Relaxed structures from a DFT study of these cases:
- bis(ethylcyclopentadienyl)ruthenium adsorbed on a full inhibitor layer of butylphosphonic acid (bound by BuPO3H2 → PC4H10O3* + H*; 2.8 per nm²) on wurtzite CoO(0001) with 5.7 bridging OH per nm² (a model of cobalt's native oxide)
- the reaction [C4H9O3P]H* + Ru(EtCp)2 → [C4H9O3P]Ru(EtCp)* + EtCpH (Ru(EtCp)2 = bis(ethylcyclopentadienyl)ruthenium) at a full inhibitor layer of butylphosphonic acid (bound by BuPO3H2 → PC4H10O3* + H*; 2.8 per nm²) on wurtzite CoO(0001) with 5.7 bridging OH per nm² (a model of cobalt's native oxide)
- the reaction O-H* + Ru(EtCp)2 → O-Ru(EtCp)* + EtCpH (Ru(EtCp)2 = bis(ethylcyclopentadienyl)ruthenium) at a full inhibitor layer of butylphosphonic acid (bound by BuPO3H2 → PC4H10O3* + H*; 2.8 per nm²) on wurtzite CoO(0001) with 5.7 bridging OH per nm² (a model of cobalt's native oxide)
- bis(ethylcyclopentadienyl)ruthenium adsorbed on a full inhibitor layer of butylphosphonic acid (bound by BuPO3H2 → PC4H10O3* + H*; 2.8 per nm²), less one molecule per cell, on wurtzite CoO(0001) with 5.7 bridging OH per nm² (a model of cobalt's native oxide)
- the reaction Ru(EtCp)2 → C14H17Ru* + H* (by C-H scission, and then H2O leaves to the gas; Ru(EtCp)2 = bis(ethylcyclopentadienyl)ruthenium) at a full inhibitor layer of butylphosphonic acid (bound by BuPO3H2 → PC4H10O3* + H*; 2.8 per nm²), less one molecule per cell, on wurtzite CoO(0001) with 5.7 bridging OH per nm² (a model of cobalt's native oxide)
- the reaction O-H* + Ru(EtCp)2 → O-Ru(EtCp)* + EtCpH (Ru(EtCp)2 = bis(ethylcyclopentadienyl)ruthenium) at a full inhibitor layer of butylphosphonic acid (bound by BuPO3H2 → PC4H10O3* + H*; 2.8 per nm²), less one molecule per cell, on wurtzite CoO(0001) with 5.7 bridging OH per nm² (a model of cobalt's native oxide)
- the reaction [C4H9O3P]* + Ru(EtCp)2 → EtCp* + [C4H9O3P]Ru(EtCp)* (Ru(EtCp)2 = bis(ethylcyclopentadienyl)ruthenium) at a full inhibitor layer of butylphosphonic acid (bound by BuPO3H2 → PC4H10O3* + H*; 2.8 per nm²), less one molecule per cell, on wurtzite CoO(0001) with 5.7 bridging OH per nm² (a model of cobalt's native oxide)

They can include metastable forms and reference structures, such as a clean host or a free molecule. Learned potentials proposed many of the starting structures, and made any amorphous part.

A slab (C23Co48H68O68P4Ru), relaxed in r2SCAN+rVV10 with the first 40 atoms held:
212
Lattice="12.7368 0 0 -6.3684 11.0304 0 0 0 32.5" pbc="T T F"
H 1.754 0.906 6.001
H 8.122 0.905 6.001
H 0.161 3.662 6
H 6.529 3.664 6.001
H -1.429 6.42 6.001
H 4.937 6.42 6.001
H -3.023 9.176 6.001
H 3.343 9.177 6.001
O 1.616 0.841 6.953
O 7.983 0.842 6.953
O 4.662 0.851 7.036
O 11.029 0.853 7.035
O 0.023 3.599 6.952
O 3.07 3.609 7.035
O 6.391 3.6 6.953
O 9.437 3.61 7.036
O -1.568 6.356 6.953
O 1.477 6.366 7.036
O 4.799 6.357 6.953
O 7.845 6.368 7.035
O -3.161 9.113 6.953
O -0.115 9.124 7.035
O 3.206 9.114 6.953
O 6.253 9.125 7.036
Co -0.131 1.685 7.573
Co 6.237 1.686 7.574
Co -1.722 4.443 7.574
Co 4.645 4.444 7.574
Co -3.314 7.199 7.574
Co 3.053 7.201 7.574
Co -4.906 9.958 7.574
Co 1.461 9.959 7.574
Co 3.227 1.888 7.74
Co 9.595 1.89 7.74
Co 1.635 4.645 7.739
Co 8.002 4.647 7.74
Co 0.044 7.403 7.741
Co 6.411 7.405 7.739
Co -1.549 10.16 7.74
Co 4.818 10.162 7.739
O 6.38 1.846 9.527
O -0.032 1.872 9.523
O -1.654 4.582 9.542
O 4.717 4.6 9.548
O 3.116 7.315 9.55
O -3.192 7.357 9.52
O -4.781 10.112 9.525
O 1.539 10.115 9.556
O 3.154 1.85 9.675
O 9.472 1.837 9.677
O 1.48 4.579 9.68
O 7.926 4.572 9.678
O -0.036 7.309 9.683
O 6.264 7.332 9.661
O -1.592 10.07 9.674
O 4.695 10.076 9.668
Co 1.52 0.919 10.19
Co 4.788 0.919 10.193
Co 11.117 0.938 10.182
Co 6.294 3.667 10.222
Co 7.928 6.46 10.179
Co 3.082 9.134 10.24
Co -3.217 9.167 10.228
Co 6.35 9.201 10.207
Co 7.899 0.891 10.31
Co -0.119 3.673 10.347
Co 3.106 3.722 10.281
Co -1.649 6.393 10.284
Co 4.673 6.409 10.298
Co -0.001 9.143 10.336
Co 9.54 3.683 10.351
Co 1.551 6.41 10.378
O 1.583 0.895 12.143
O 4.808 0.922 12.126
O 11.09 0.908 12.116
O 7.876 6.516 12.104
O 6.363 9.239 12.15
O 6.3 3.636 12.184
O 3.039 3.724 12.237
O -1.676 6.372 12.21
O 3.129 9.091 12.207
O -3.134 9.173 12.194
O 7.966 0.892 12.306
O -0.167 3.59 12.278
O 9.463 3.676 12.303
O 1.571 6.409 12.31
O 4.76 6.42 12.277
O -0.018 9.103 12.287
Co 3.184 1.848 12.677
Co 7.856 4.67 12.75
Co -4.731 10.091 12.732
Co 4.705 10.092 12.679
Co -0.027 1.773 12.782
Co 4.696 4.559 12.799
Co -3.226 7.332 12.8
Co 6.343 7.412 12.842
Co -1.578 10.13 12.836
Co 6.377 1.831 12.867
Co 9.576 1.851 12.911
Co 1.57 10.051 12.864
Co 3.143 7.28 12.971
Co 1.439 4.562 13.103
Co -0.104 7.271 13.095
Co -1.719 4.606 13.208
O -0.081 5.477 14.103
O 3.381 1.548 14.633
O 7.631 5.243 14.599
O 4.802 10.258 14.668
O -0.026 1.243 14.755
O 10.193 1.573 14.805
O 5.885 1.916 14.826
O 4.712 4.306 14.785
O -3.416 7.167 14.759
O 6.315 8.066 14.765
H 5.7 8.841 14.836
O -4.605 10.107 14.753
O -1.405 10.593 14.779
H 2.405 2.862 14.949
O 1.614 3.45 14.89
O 3.05 7.482 14.939
O 1.609 9.826 14.857
H 0.865 2.834 15.018
H 5.314 3.554 14.975
O -2.647 4.774 15.029
H -1.785 7.651 15.042
O -0.845 7.955 14.96
H -5.169 10.871 14.998
H -0.115 5.52 15.062
H -0.874 8.925 15.075
H 2.258 9.143 15.124
H -5.041 9.287 15.062
P 11.351 0.656 15.216
P 4.686 1.001 15.221
H 4.991 5.097 15.333
P 8.932 5.742 15.258
H 5.925 7.361 15.384
H 1.688 10.634 15.439
H 8.825 1.43 15.831
H 7.278 1.51 15.79
O 5.025 6.43 16.194
O 8.018 1.061 16.252
H 2.403 4.995 16.342
P 3.628 7.023 16.279
H 10.526 3.125 16.847
H 6.931 4.495 16.945
C 11.439 0.484 17.009
C 4.507 1.08 17.006
C 2.546 5.816 17.049
C 8.514 5.937 17
H 7.868 6.821 17.045
H 2.492 0.329 17.084
H 4.223 2.114 17.241
H 1.57 6.293 17.189
O 3.666 8.266 17.234
H 0.056 9.914 17.159
H -2.655 10.115 17.195
H 5.753 10.674 17.179
H 0.055 2.143 17.298
H 10.448 0.156 17.358
C 3.464 0.096 17.534
H 5.483 0.91 17.468
H 8.432 3.858 17.582
C 7.781 4.737 17.591
H -3.312 6.175 17.56
C -0.845 1.73 17.769
C 10.807 2.794 17.852
C 0.46 9.746 18.148
H -0.732 4.567 18.164
H 4.068 4.804 18.182
H 9.913 2.333 18.288
H 1.918 3.516 18.444
C 3.113 5.306 18.374
Ru 2.436 9.161 18.435
H 0.103 7.55 18.466
H 7.656 0.714 18.688
C -1.507 3.996 18.682
H -0.549 1.437 18.784
C 0.508 8.483 18.829
H -2.347 4.668 18.867
H 5.86 3.346 18.983
C 7.27 4.993 19.003
H 6.529 5.799 18.967
H 3.343 6.155 19.03
C 1.099 10.722 18.982
C 3.338 0.113 19.051
C 2.167 4.359 19.101
H -5.055 10.374 19.125
H -3.813 9.129 19.237
H 1.223 4.877 19.295
H 3.071 1.123 19.381
C -4.071 10.146 19.544
H -2.054 10.92 19.498
C 6.656 3.744 19.619
H 8.089 5.353 19.637
H 7.407 2.956 19.725
H -1.105 3.69 19.652
H 10.362 0.38 20.117
C 1.2 8.694 20.069
H 3.677 3.3 20.244
C 1.558 10.079 20.171
H 9.138 1.611 20.432
C 2.747 3.847 20.412
H 6.231 3.937 20.606
H -4.161 10.155 20.632
H 1.441 7.933 20.798
C 9.662 0.758 20.867
H 2.053 3.178 20.926
H 2.974 4.677 21.087
C 2.322 10.696 21.298
H 10.239 1.124 21.717
H 2.863 9.902 21.821
H 7.975 0.076 22.021

A slab (C26Co48H67O65P3Ru), relaxed in r2SCAN+rVV10 with the first 40 atoms held:
210
Lattice="12.7368 0 0 -6.3684 11.0304 0 0 0 30" pbc="T T F"
H 1.754 0.906 6
H 8.122 0.905 6.001
H 0.161 3.662 6
H 6.529 3.664 6.001
H -1.429 6.42 6.001
H 4.937 6.42 6
H -3.023 9.176 6.001
H 3.343 9.177 6.001
O 1.616 0.841 6.953
O 7.983 0.842 6.953
O 4.662 0.851 7.036
O 11.029 0.853 7.035
O 0.023 3.599 6.952
O 3.07 3.609 7.035
O 6.391 3.6 6.953
O 9.437 3.61 7.036
O -1.568 6.356 6.953
O 1.477 6.366 7.035
O 4.799 6.357 6.953
O 7.845 6.368 7.035
O -3.161 9.113 6.953
O -0.115 9.124 7.035
O 3.206 9.114 6.953
O 6.253 9.125 7.036
Co -0.131 1.685 7.573
Co 6.237 1.686 7.574
Co -1.722 4.443 7.574
Co 4.645 4.444 7.575
Co -3.314 7.199 7.574
Co 3.053 7.201 7.575
Co -4.906 9.958 7.574
Co 1.461 9.959 7.574
Co 3.227 1.888 7.74
Co 9.595 1.89 7.74
Co 1.635 4.645 7.739
Co 8.002 4.647 7.74
Co 0.044 7.403 7.741
Co 6.411 7.405 7.74
Co -1.549 10.16 7.74
Co 4.818 10.162 7.739
O 6.356 1.834 9.521
O -0.005 1.866 9.535
O 4.726 4.525 9.524
O -1.607 4.598 9.534
O -3.217 7.334 9.536
O 3.106 7.356 9.525
O -4.805 10.122 9.544
O 1.543 10.112 9.542
O 3.121 1.833 9.685
O 9.51 1.851 9.67
O 1.533 4.598 9.697
O 7.921 4.583 9.687
O -0.018 7.302 9.692
O 6.296 7.368 9.658
O -1.623 10.058 9.677
O 4.72 10.088 9.673
Co 4.679 6.384 10.116
Co 4.759 0.915 10.191
Co 7.913 0.907 10.238
Co 11.145 0.942 10.217
Co 6.307 3.645 10.244
Co 7.91 6.457 10.25
Co -3.257 9.154 10.234
Co 3.104 9.163 10.239
Co 1.514 0.906 10.288
Co -0.073 3.677 10.339
Co 3.126 3.692 10.331
Co 9.568 3.709 10.307
Co -1.646 6.405 10.282
Co -0.007 9.149 10.299
Co 6.347 9.216 10.284
Co 1.581 6.428 10.401
O 4.741 6.231 12.019
O 4.767 0.905 12.129
O 11.097 0.919 12.144
O 7.986 0.918 12.2
O 6.351 3.575 12.21
O -1.672 6.416 12.217
O 7.779 6.503 12.195
O -3.21 9.113 12.202
O 3.143 9.141 12.204
O 6.329 9.223 12.244
O 1.577 0.852 12.269
O -0.086 3.611 12.27
O 3.072 3.681 12.293
O 9.544 3.739 12.251
O 1.682 6.489 12.344
O -0.034 9.134 12.261
Co 7.909 4.631 12.741
Co 3.176 1.815 12.804
Co 6.378 1.769 12.845
Co 9.556 1.904 12.848
Co 4.743 4.486 12.814
Co -3.276 7.27 12.819
Co 6.163 7.363 12.798
Co -1.636 10.102 12.758
Co 1.564 10.093 12.76
Co 4.707 10.129 12.828
Co -0.038 1.799 12.859
Co 3.325 7.312 12.862
Co -4.776 10.043 12.873
Co -0.055 7.309 13.049
Co 1.509 4.599 13.112
Co -1.617 4.637 13.165
O 0.02 5.547 14.074
O 4.793 7.535 14.233
O 7.773 4.936 14.686
O -1.857 10.485 14.748
O -0.292 1.445 14.811
O 6.177 1.371 14.79
O 3.671 1.827 14.75
O 9.915 1.753 14.778
O 5.148 4.914 14.762
H 4.963 5.883 14.843
O -3.571 7.071 14.815
O 1.676 10.331 14.773
O 4.497 10.452 14.775
O 1.609 3.461 14.907
H 6.129 4.847 14.901
O -0.946 7.973 14.864
H 4.76 8.276 14.854
O -4.448 9.648 14.859
H 7.626 0.15 15.017
O -2.447 4.825 15.001
H 0.026 5.594 15.036
H -1.817 7.541 15.01
H -4.319 8.68 14.993
H -1.111 8.929 15.004
H -3.543 10.012 15.002
H 2.633 10.383 14.992
H 0.84 2.882 15.085
H 2.402 2.904 15.066
P 4.783 0.901 15.252
P 11.088 0.879 15.265
P 9.021 5.591 15.322
H 1.413 7.767 15.339
H 2.854 5.514 15.754
H 8.758 2.278 16.087
C 2.114 7.595 16.14
H 7.256 2.311 16.199
C 2.873 6.407 16.361
O 8.047 2.32 16.755
H 6.633 6.029 16.909
C 4.771 0.846 17.043
H -0.819 5.228 16.962
C 10.989 0.803 17.054
C 8.745 5.604 17.088
H -0.692 9.914 17.136
H 10.596 2.931 17.21
C 2.399 8.506 17.203
H 6.804 0.221 17.342
H 10.016 0.339 17.254
H 3.755 0.569 17.35
H 8.681 4.542 17.347
H 1.965 9.486 17.318
H 11.75 0.097 17.4
H 4.949 1.864 17.402
H 7.604 7.416 17.369
C 7.481 6.34 17.531
H -3.106 6.014 17.58
C 3.637 6.594 17.553
C -0.565 10.894 17.608
C 11.082 2.141 17.791
H -0.605 2.432 17.882
C -0.342 5.552 17.878
H 4.322 5.88 17.985
Ru 1.512 6.678 18.016
C 3.342 7.891 18.089
H -1.268 7.559 18.263
H 1.028 3.852 18.361
H 5.903 4.325 18.616
C 0.616 4.81 18.636
C -0.597 6.773 18.576
H 9.378 1.784 19.016
C 7.138 6.069 18.996
H 4.885 9.031 18.993
H 7.552 3.924 19.054
C -0.642 10.734 19.124
C 10.43 2.051 19.168
C 6.738 4.621 19.259
H 6.322 6.733 19.293
C 3.971 8.505 19.3
H 10.107 4.181 19.424
H 0.069 9.952 19.412
H 2.742 10.296 19.42
H -1.636 10.366 19.405
H 7.003 1.398 19.558
H 7.996 6.335 19.625
H 10.883 1.224 19.728
H 5.287 1.757 19.712
H 3.506 4.459 19.707
C 0.951 5.558 19.811
C 0.195 6.772 19.765
C 6.043 0.987 19.881
C 10.518 3.335 19.98
H 4.295 7.702 19.97
C 3.064 9.468 20.055
H 2.416 3.162 20.201
H -1.184 3.586 20.223
H 6.428 4.476 20.296
H 2.17 8.949 20.404
C 2.89 4.09 20.528
H 0.21 7.546 20.518
H 9.962 3.246 20.916
C 1.849 5.129 20.929
H 3.579 9.896 20.916
H 6.094 0.812 20.957
H 2.344 6.014 21.341
H 3.543 3.848 21.367
H 1.229 4.724 21.739

A slab (C26Co48H67O65P3Ru), relaxed in r2SCAN+rVV10 with the first 40 atoms held:
210
Lattice="12.7368 0 0 -6.3684 11.0304 0 0 0 30" pbc="T T F"
H 1.754 0.906 6
H 8.122 0.905 6.001
H 0.161 3.662 6
H 6.529 3.664 6.001
H -1.429 6.42 6.001
H 4.937 6.42 6
H -3.023 9.176 6.001
H 3.343 9.177 6.001
O 1.616 0.841 6.953
O 7.983 0.842 6.953
O 4.662 0.851 7.036
O 11.029 0.853 7.035
O 0.023 3.599 6.952
O 3.07 3.609 7.035
O 6.391 3.6 6.953
O 9.437 3.61 7.036
O -1.568 6.356 6.953
O 1.477 6.366 7.035
O 4.799 6.357 6.953
O 7.845 6.368 7.035
O -3.161 9.113 6.953
O -0.115 9.124 7.035
O 3.206 9.114 6.953
O 6.253 9.125 7.036
Co -0.131 1.685 7.573
Co 6.237 1.686 7.574
Co -1.722 4.443 7.574
Co 4.645 4.444 7.575
Co -3.314 7.199 7.574
Co 3.053 7.201 7.575
Co -4.906 9.958 7.574
Co 1.461 9.959 7.574
Co 3.227 1.888 7.74
Co 9.595 1.89 7.74
Co 1.635 4.645 7.739
Co 8.002 4.647 7.74
Co 0.044 7.403 7.741
Co 6.411 7.405 7.74
Co -1.549 10.16 7.74
Co 4.818 10.162 7.739
O 6.36 1.833 9.52
O -0.007 1.867 9.534
O 4.725 4.529 9.522
O -1.611 4.6 9.534
O -3.214 7.336 9.536
O 3.103 7.355 9.527
O -4.803 10.116 9.544
O 1.543 10.108 9.544
O 3.125 1.832 9.683
O 9.512 1.852 9.67
O 1.526 4.599 9.696
O 7.924 4.584 9.687
O -0.019 7.304 9.694
O 6.294 7.368 9.657
O -1.619 10.053 9.677
O 4.719 10.085 9.673
Co 4.678 6.386 10.12
Co 4.762 0.909 10.187
Co 7.917 0.903 10.235
Co 11.144 0.939 10.216
Co 6.307 3.647 10.233
Co 7.911 6.46 10.244
Co -3.252 9.154 10.24
Co 3.104 9.16 10.246
Co 1.515 0.904 10.275
Co -0.079 3.677 10.338
Co 3.123 3.694 10.322
Co 9.568 3.708 10.314
Co -1.646 6.405 10.286
Co -0.006 9.148 10.311
Co 6.347 9.215 10.286
Co 1.579 6.428 10.406
O 4.741 6.233 12.022
O 4.771 0.892 12.124
O 11.095 0.912 12.144
O 7.997 0.913 12.197
O 6.346 3.583 12.197
O -1.673 6.41 12.222
O 7.781 6.512 12.189
O -3.198 9.118 12.208
O 3.143 9.138 12.213
O 6.332 9.223 12.246
O 1.576 0.854 12.253
O -0.105 3.611 12.268
O 3.064 3.684 12.283
O 9.537 3.738 12.259
O -0.031 9.134 12.275
O 1.679 6.485 12.351
Co 7.902 4.639 12.731
Co -0.038 1.796 12.845
Co 3.179 1.815 12.777
Co 6.384 1.773 12.815
Co 4.735 4.485 12.81
Co -3.274 7.273 12.816
Co 6.166 7.362 12.805
Co -1.63 10.102 12.791
Co 1.567 10.094 12.774
Co 4.709 10.123 12.834
Co 9.56 1.901 12.854
Co 3.326 7.308 12.872
Co -4.771 10.049 12.861
Co 1.495 4.592 13.102
Co -0.057 7.303 13.057
Co -1.633 4.634 13.184
O 0.006 5.536 14.082
O 4.802 7.533 14.239
O 3.68 1.833 14.713
O 7.758 4.957 14.67
O -0.269 1.427 14.799
O 6.193 1.4 14.758
O 9.939 1.764 14.783
O 5.139 4.881 14.763
O -3.567 7.076 14.813
O -4.447 9.667 14.847
O 1.696 10.346 14.79
O -1.829 10.502 14.795
O 4.5 10.454 14.784
O 1.593 3.417 14.871
H 6.122 4.832 14.898
H 4.935 5.841 14.872
O -0.949 7.974 14.866
H 4.765 8.276 14.857
H 7.659 0.172 15.031
H 2.396 2.874 15.03
O -2.468 4.819 15.035
H 0.019 5.584 15.044
H -1.824 7.548 15.008
H -4.313 8.7 14.984
H -1.096 8.928 15.031
H -3.553 10.041 15.017
H 2.658 10.395 14.993
H 0.831 2.828 15.057
P 4.806 0.937 15.24
P 11.107 0.882 15.266
P 9.002 5.6 15.327
H 1.474 7.889 15.29
H 2.565 5.42 15.546
C 2.174 7.572 16.048
H 8.753 2.264 16.123
H 7.251 2.234 16.178
C 2.743 6.271 16.185
H 6.855 6.772 16.561
O 8.02 2.26 16.765
C 4.809 1.005 17.028
H -0.804 5.096 17.018
C 11.028 0.815 17.056
C 8.641 5.644 17.082
C 2.645 8.377 17.13
H 2.659 0.917 17.199
H 10.53 2.917 17.235
H -3.862 8.29 17.22
H 10.068 0.329 17.265
H 4.954 2.059 17.296
H 8.373 4.612 17.328
C 3.571 6.278 17.349
H 2.371 9.405 17.309
H 11.809 0.129 17.4
H 5.699 0.469 17.369
C 7.515 6.638 17.425
H -2.904 10.411 17.465
H -3.18 5.881 17.63
C 3.534 0.455 17.668
H 4.153 5.443 17.712
C 11.081 2.154 17.794
H -1.243 7.652 17.773
H 7.287 8.762 17.775
H -0.62 2.503 17.85
C -0.375 5.588 17.881
Ru 1.505 6.686 17.91
C 3.512 7.578 17.947
C 8.057 7.992 17.886
H 6.887 6.22 18.219
C -0.628 6.933 18.295
H 0.895 3.993 18.801
C 0.51 5.001 18.837
H 5.264 8.372 18.841
H 9.457 1.639 19.072
C 3.488 0.685 19.177
C 10.477 2.021 19.191
C 4.272 8.024 19.157
C -4.188 7.958 19.328
H 3.493 1.763 19.376
H 9.903 4.096 19.42
H 3.47 10.034 19.352
H -3.407 7.208 19.47
C 0.092 7.164 19.508
H 2.533 0.308 19.556
H -3.777 8.922 19.635
H 5.599 0.465 19.672
H -1.678 9.983 19.688
H 11.033 1.262 19.754
H 4.449 7.155 19.799
C 4.636 0.019 19.927
C 0.801 5.969 19.854
C 3.582 9.128 19.949
C 10.436 3.323 19.978
H 7.727 7.714 20.007
H 3.34 4.886 20.101
H 0.102 8.084 20.075
H -1.3 3.704 20.184
H 2.584 8.81 20.258
H 2.229 3.695 20.777
H 4.158 9.39 20.838
H 9.924 3.186 20.933
C 2.682 4.673 20.947
H 4.508 0.112 21.007
C 1.62 5.757 21.088
H 2.09 6.705 21.366
H 3.29 4.603 21.849
H 0.949 5.497 21.916

A slab (C26Co48H67O65P3Ru), relaxed in r2SCAN+rVV10 with the first 40 atoms held:
210
Lattice="12.7368 0 0 -6.3684 11.0304 0 0 0 30" pbc="T T F"
H 1.754 0.906 6
H 8.122 0.905 6.001
H 0.161 3.662 6
H 6.529 3.664 6.001
H -1.429 6.42 6.001
H 4.937 6.42 6
H -3.023 9.176 6.001
H 3.343 9.177 6.001
O 1.616 0.841 6.953
O 7.983 0.842 6.953
O 4.662 0.851 7.036
O 11.029 0.853 7.035
O 0.023 3.599 6.952
O 3.07 3.609 7.035
O 6.391 3.6 6.953
O 9.437 3.61 7.036
O -1.568 6.356 6.953
O 1.477 6.366 7.035
O 4.799 6.357 6.953
O 7.845 6.368 7.035
O -3.161 9.113 6.953
O -0.115 9.124 7.035
O 3.206 9.114 6.953
O 6.253 9.125 7.036
Co -0.131 1.685 7.573
Co 6.237 1.686 7.574
Co -1.722 4.443 7.574
Co 4.645 4.444 7.575
Co -3.314 7.199 7.574
Co 3.053 7.201 7.575
Co -4.906 9.958 7.574
Co 1.461 9.959 7.574
Co 3.227 1.888 7.74
Co 9.595 1.89 7.74
Co 1.635 4.645 7.739
Co 8.002 4.647 7.74
Co 0.044 7.403 7.741
Co 6.411 7.405 7.74
Co -1.549 10.16 7.74
Co 4.818 10.162 7.739
O 6.36 1.835 9.524
O -0.005 1.863 9.531
O 4.725 4.522 9.526
O -1.616 4.598 9.532
O -3.224 7.334 9.535
O 3.104 7.354 9.527
O -4.81 10.114 9.544
O 1.542 10.112 9.544
O 3.127 1.834 9.683
O 9.506 1.851 9.669
O 1.534 4.6 9.695
O 7.91 4.584 9.687
O -0.018 7.307 9.692
O 6.29 7.366 9.659
O -1.622 10.055 9.678
O 4.721 10.082 9.672
Co 4.677 6.379 10.119
Co 4.764 0.912 10.192
Co 7.913 0.904 10.247
Co 11.141 0.937 10.206
Co -3.257 9.153 10.234
Co 3.102 9.163 10.239
Co 1.52 0.902 10.273
Co 6.304 3.643 10.255
Co -0.075 3.678 10.322
Co 3.124 3.691 10.336
Co 9.556 3.709 10.305
Co -1.648 6.408 10.275
Co 7.905 6.456 10.253
Co -0.007 9.151 10.311
Co 6.344 9.212 10.294
Co 1.577 6.428 10.403
O 4.734 6.224 12.025
O 4.776 0.901 12.129
O 11.088 0.908 12.132
O 1.596 0.843 12.25
O 7.993 0.908 12.211
O 6.341 3.572 12.226
O 9.512 3.736 12.247
O -1.671 6.422 12.207
O 7.77 6.507 12.198
O -3.207 9.117 12.2
O 3.149 9.142 12.206
O -0.092 3.611 12.251
O 3.063 3.68 12.297
O 1.67 6.48 12.348
O -0.027 9.14 12.274
O 6.325 9.218 12.256
Co -0.03 1.79 12.796
Co 3.184 1.811 12.8
Co 4.733 4.48 12.831
Co 7.889 4.638 12.767
Co -3.278 7.272 12.803
Co 3.313 7.31 12.839
Co 6.151 7.358 12.803
Co -1.634 10.103 12.77
Co 1.573 10.089 12.788
Co 4.708 10.129 12.845
Co 6.385 1.762 12.852
Co 9.56 1.903 12.851
Co -4.775 10.042 12.876
Co -1.633 4.631 13.133
Co 1.5 4.589 13.123
Co -0.055 7.309 13.061
O -0.005 5.531 14.063
O 4.761 7.526 14.244
O -0.225 1.408 14.738
O 3.711 1.862 14.732
O 7.743 5 14.705
O 6.205 1.342 14.795
O 9.983 1.767 14.767
O 5.091 4.947 14.787
H 4.93 5.928 14.813
O -3.534 7.088 14.807
O 1.735 10.286 14.808
O -1.868 10.498 14.76
O 4.522 10.454 14.804
O 1.604 3.459 14.925
O -0.948 7.985 14.851
H 4.752 8.269 14.864
O -4.451 9.652 14.861
H 0.875 2.811 15.037
O -2.474 4.806 14.957
H 6.065 4.871 14.95
H -0.07 5.53 15.023
H -1.846 7.591 14.964
H -4.313 8.685 14.995
H -1.075 8.944 15.008
H -3.549 10.024 15.011
H 2.695 10.385 15.011
H 7.652 0.084 15.069
H 2.429 2.949 15.079
P 11.154 0.89 15.249
P 4.795 0.913 15.253
P 9.028 5.608 15.314
H 2.531 8.055 15.812
H 8.817 2.297 16.092
H 7.311 2.265 16.156
O 8.084 2.312 16.736
C 2.868 8.001 16.837
H 4.01 6.073 16.899
H 6.786 6.41 16.934
H -0.738 6.829 16.858
C 4.766 0.895 17.043
C 11.162 0.935 17.039
H 0.806 4.627 17.048
H 10.787 3.065 17.105
C 8.804 5.632 17.086
H 6.775 0.192 17.306
H -0.271 2.618 17.297
H 8.601 4.585 17.337
H -0.792 9.933 17.265
H 11.906 0.21 17.387
H 10.181 0.575 17.362
H 3.742 0.656 17.352
H 4.967 1.92 17.372
C 3.648 6.951 17.414
H 7.976 7.589 17.453
C -1.287 2.336 17.585
H -2.982 5.905 17.555
C 7.673 6.543 17.566
C -0.596 10.941 17.644
H 2.013 9.861 17.749
C -0.293 6.443 17.762
C 0.528 5.278 17.864
C 2.583 8.951 17.865
H 2.04 2.827 18.019
H 3.327 4.005 18.27
Ru 1.713 7.013 18.395
H 5.667 4.893 18.576
C 2.654 3.313 18.781
C 3.83 7.253 18.8
H 7.2 4.087 18.874
C 7.286 6.263 19.018
C 11.308 2.442 19.102
H 9.193 2.889 19.13
C -0.373 7.04 19.057
C 3.17 8.491 19.088
C 6.575 4.925 19.187
C 0.965 5.148 19.224
C -0.605 10.922 19.171
H 3.253 2.54 19.265
H -0.925 7.933 19.31
H 9.544 1.188 19.374
H 7.17 1.521 19.382
H -1.113 3.446 19.4
H 6.64 7.071 19.371
H 4.364 6.648 19.517
H 0.067 10.121 19.498
H -1.606 10.651 19.529
H -0.734 1.742 19.582
H 5.497 2.016 19.592
C 9.892 2.197 19.604
H 8.187 6.288 19.642
C 6.207 1.21 19.791
C 1.795 4.046 19.804
H 4.826 10.544 19.803
C 0.399 6.244 19.955
H 6.286 4.751 20.226
H 1.13 3.325 20.294
C 3.208 9.222 20.392
H 2.419 9.98 20.402
H 2.428 4.461 20.593
C 4.569 9.879 20.628
H 9.828 2.328 20.686
H 5.354 9.123 20.701
H 6.306 1.125 20.875
H 0.534 6.426 21.011
H 2.989 8.529 21.209
H 4.573 10.465 21.549
